Q: What does r2SCAN+rVV10 give for HBr adsorbed on the clean Ru(0001) surface (molecular adsorption, coverage 0.99 nm⁻²) (remark: at best metastable, as a reacted form is lower in r2SCAN+rVV10)?
A: The net atoms-in-molecules (Bader) charge on the adsorbate is 0.07 e and the work function shift upon adsorption is -0.58 eV.

Q: What does r2SCAN ΔSCF on r2SCAN+rVV10 geometries give for an In atom (in C5H8InO3; bonded to 3 O, and to 2 O of the surface) of the adsorbed product of the step O-In(acac)2* + H2O → O-In(OH)(acac)* + Hacac (earlier: In(acac)3 binds at O-H and loses acac as Hacac) on amorphous InGaZnO4 with 6.9 OH per nm² (coverage 0.86 per nm²) (remark: its lab check passed, but had no case like this; one small patch, and a learned potential made the glass; the surface is metastable, as it has a lower form; its calibration, in a metal, may not carry over; the product may have lower forms)?
A: The In 3d5/2 binding energy (referenced to the vacuum level of the adsorbate-free surface, calibrated to one measured line) is 449.63 eV.

Q: What does HSE06 on r2SCAN geometries give for an In atom (bonded to 5 O; to 6 O without the defect; 2.39 Å from the defect) at an O vacancy holding one H (charge +1; as H on metal; the missing O was bonded to 3 In and 1 Zn; nearest metals Zn at 1.8 Å, In at 2.2 Å, In at 2.4 Å, In at 2.6 Å and In at 3.2 Å) in amorphous InGaZnO_x (In/Ga/Zn molar ratio 2/1/2) (remark: such values missed their lab check, which had only other elements; a learned potential made the glass)?
A: The ¹¹⁵In NMR quadrupolar coupling parameter C_Q is 301 MHz.

Task: estimate the B3LYP-D4/C-PCM result for the transition state in the aqueous oxidation of the Si-Si bond of SiH(SiH3)2-SiH3 (a cluster model of silicon) by H2SO5 (3 further explicit waters, etchant at 1 mol/L, its parts already together, one-step oxidation; at this point: 2 Si-O bonds form, Si-Si breaks, O-O breaks and 2 H transfers).
Answer: r(Si–Si_leaving) 2.464 angstrom, magnitude of the imaginary frequency ν‡ 576 1/cm, r(Si–O, forming) 2.652 angstrom and angle of the bond being formed to the leaving-group bond 47 deg

Q: What does transition-state theory on r2SCAN+rVV10 give for the reaction AlHMe2 → C2H6Al* + H* (by C-H scission, on the surface's metal atoms; AlHMe2 = hydridodimethylaluminium) on clean TiN(100) surface (A = 1.16 nm², P = 10 Pa) (remark: this method missed its lab check on sticking probabilities; assumes that the H is carried off)?
A: The log10(r_net / s⁻¹) per site at 150 °C, competing reactions neglected is -7.8, the log10(r_net / s⁻¹) per site at 250 °C, competing reactions neglected is -4.0, the log10(r_net / s⁻¹) per site at 350 °C, competing reactions neglected is -1.3 and the log10(r_net / s⁻¹) per site at 450 °C, competing reactions neglected is 0.6.

Q: What does HSE06 on r2SCAN+rVV10 geometries give for wurtzite GaN with Sc on an Ga site paired with a vacant N site at the 180° domain wall on (21-30) (IDB* with kinks 2.5 u.c. apart, migration step = shift of the existing kinks, q = +1, r1 = (0.333, 0.667, 0), r2 = (-0.333, 0.333, 0) (fractional, nonpolar parent cell), A_wall = 87 Å² per defect) (remark: not checked against measurements; uncorrected for its images' field, which can attract the wall)?
A: The defect binding energy at the domain wall, where positive values favour binding is 0.448 eV and the absolute difference in defect energy between the two domains is 0.001 eV.

Q: What does r2SCAN-D4/SMD//B3LYP-D4 with 12 explicit outer waters give for the aqueous equilibrium [La(H2O)9]³⁺ + C2H3O2⁻ ⇌ [La(C2H3O2)(H2O)8]²⁺ + H2O (ligand, in any protonation state: acetate) (remark: the same calculation in ωB97M-V/SMD missed its lab check; the method's mean absolute error on like measurements is 1.9 log units)?
A: The log stability constant (log₁₀ K) at 25 °C is 1.8.

Task: estimate the optB88-vdW on rev-vdW-DF2 geometries result for an ordered monolayer of the phosphonic acid C11H25O4P (R-PO(OH)2 → RPO3H* + H*, R = 11-hydroxyundecyl, H* on a surface anion) on bare monoclinic HfO2(-111) (4.58 molecules per nm², 2 per cell) (remark: this kind of calculation missed its lab check; such changes were mostly too negative; a proton has passed between the heads, so the equation gives their average form).
Answer: ΔΦ (vacuum level shift, no band bending) -0.98 eV

Task: estimate the rev-vdW-DF2//r2SCAN+rVV10 result for the reaction Zr(CH3)3* + F* + Al(CH3)3(g) → Zr(CH3)4* + AlF(CH3)2(g) at a top Zr atom (originally bonded to 6 F) on β-ZrF4(-111) (1.80 nm² cell) (remark: not checked against measurements).
Answer: ΔE of ligand uptake 1.29 eV

Task: estimate the rev-vdW-DF2 result for the reaction CH3* → CH2* + H* on Si-terminated ZrSi2(021) (axes c < a < b) (remark: not checked against measurements).
Answer: reaction energy with each species adsorbed separately 0.31 eV

Q: What does HSE06 on r2SCAN geometries give for an O atom (bonded to 1 In and 3 Zn; 3.04 Å from the defect) at an O vacancy holding one H (charge +1; as H on metal; the missing O was bonded to 1 In, 1 Ga and 2 Zn; nearest metals Ga at 1.8 Å, Zn at 2.0 Å, In at 2.1 Å, Zn at 2.7 Å and Zn at 3.0 Å) in amorphous InGaZnO_x (In/Ga/Zn molar ratio 5/1/6) (remark: such values missed their lab check; a learned potential made the glass)?
A: The ¹⁷O quadrupolar coupling constant C_Q is 1.60 MHz.

Task: estimate the HSE06 on r2SCAN geometries result for interstitial H (charge 0; as H on metal; nearest metals Zn at 1.7 Å, Ga at 2.5 Å, Ga at 2.8 Å, Ga at 2.9 Å and In at 2.9 Å) in amorphous In-Ga-Zn oxide (In:Ga:Zn = 1:2:1) (remark: not checked against measurements; a learned potential made the glass; this form is never the stable one in HSE06).
Answer: standard deviation of the complete electron paramagnetic resonance line shape from hyperfine coupling to indium, gallium and hydrogen nuclei 19.6 mT, square root of the second central moment of the full EPR spectrum due to In, Ga and H hyperfine interactions without the nucleus contributing most 3.5 mT and spin participation ratio (as a fraction of a cell of about 170 atoms) 0.029

Q: What does ωB97X-D3(BJ) give for the product complex for the gas-phase silylation reaction TaI₅ + Si₂H₆ → Ta(SiH₃)I₄ + SiH₃I (singlet state)?
A: The scissile Ta–I bond distance is 4.30 angstrom, the MBO of the Ta–I bond that breaks in the reaction is 0.04, the Si–Si distance (breaking bond) is 4.15 angstrom, the Mayer bond order of the breaking Si–Si bond is 0.00, the Ta-Si bond distance (bond that forms during the reaction) is 2.46 angstrom and the Mayer bond order of the Ta–Si bond formed in the reaction is 1.06.

Q: What does r2SCAN+rVV10 give for one Ag atom on suspended graphene with a C mono-vacancy under 2% tensile biaxial strain (relaxed adsorption geometry)?
A: The Bader effective charge of Ag, positive for electron loss is 0.49 e, the μ_Ag (Hirshfeld) is 0.15 μ_B, the net spin moment is 1 μ_B and the distance of closest approach between Ag and C atoms is 2.13 angstrom.

Task: estimate the CCSD(T)//ωB97X-D3(BJ) result for the electron-attachment-induced fragmentation of vapor-phase SbF₃ into SbF₂⁻ and neutral F (remark: not checked against measurements).
Answer: minimum energy thermochemically required for the reaction at 0 K 3.65 eV

Q: What does RPBE-D3//r2SCAN+rVV10 give for ZrCp(NMe2)3 adsorbed on 4H-SiC(0001), with one OH on each top Si atom (coverage 1.02 per nm², intact) (remark: not checked against measurements; an idealized termination)?
A: The E_ads (negative for stable adsorption) is -0.76 eV.